Calculated properties

Q: What does r2SCAN+rVV10 give for tetragonal CdAg<sub>2</sub>GeS<sub>4</sub> [I-4]?
A: The formation energy per atom is -0.43 eV atom⁻¹.

Q: What does HSE06 give for tetragonal CuCaSF [P4/nmm]?
A: The formation energy per atom is -2.22 eV atom⁻¹.